Computed values

## HSbS2 in C2/m, +2.4% biaxial strain in the (010) plane
r2SCAN+D3(BJ) results
wavenumber of the lowest-lying optical phonon at the Brillouin zone centre (negative if imaginary): 10.66 cm⁻¹

## Mo₂Si in #140, same cell size and shape as Ta₂Si
SevenNet-l3i5 (machine-learned potential) results
remark: without LO-TO splitting
highest Γ-point phonon frequency: 373 cm⁻¹

## Ca₂IrSi in #38
DFT-PBEsol results
intrinsic resistivity at 300 K: 33.7 μΩ cm

## Pb₃MgSe₂Te₂ in #160, same cell size and shape as Pb₃CdSe₂Te₂
DFT-PBEsol results
mean nearest-neighbor separation: 3.015 angstrom
avg. NN distance at the Mg site (6 neighbors): 2.928 angstrom

## Ti₂PtLiIn₂ in #187, same cell size and shape as Ti₂PtPdIn₂
hybrid DFT (HSE06) results
calculated Eg: 0.00 eV

## NaPbCl3 in Pm
optB86b-vdW results
formation enthalpy: -1.54 eV per atom

## HfAu₂Al in #194
hybrid DFT (HSE06) results
mean atomic volume: 18.2 Å³ per atom

## B₂PAs in #115
DFT-PBEsol results
mean atomic volume: 12.6 Å³ per atom

## Ta2NbRu in P4/mmm, -2.25% biaxial strain in the (100) plane
SCAN results
DOS near EF (about ±0.2 eV): 0.485 states/eV per atom
average band velocity magnitude at EF: 5.870 10⁵ m/s
strain energy: 18.38 meV atom⁻¹
avg. in-plane stress (+ = tension): -8.213 GPa

## ZrNi₂Cu₃ in #191
HSE03 results
wavenumber of the lowest-lying optical phonon at the Brillouin zone centre (negative if imaginary): 18.12 cm⁻¹

## Al₄PAs₃ in #115
DFT-PBEsol results
vt (polycrystal): 3.474 km/s
θD^el: 409.2 K

## Sc2AlN3 in I4/mmm, +2.25% uniaxial strain along [001]
DFT (r2SCAN) results
mean atomic volume: 10.7 Å³ per atom

## Zr2Pt2GaSb in I-42d, +1.6% uniaxial strain along [110]
DFT-PBEsol results
remark: doubtful
static dielectric constant κ: 21.8

## CS2 in R-3c, at 4 GPa
r2SCAN+D3(BJ) results
wavenumber of the lowest-lying optical phonon at the Brillouin zone centre (negative if imaginary): 28.94 cm⁻¹

## Al₃N₂As in #186, same cell size and shape as Ga₃N₂As
DFT (r2SCAN) results
DOS near EF (about ±0.4 eV): 0.083 states/eV per atom

## Na2SrBiF in P4/mmm
DFT (LDA) results
calculated Eg: 0.31 eV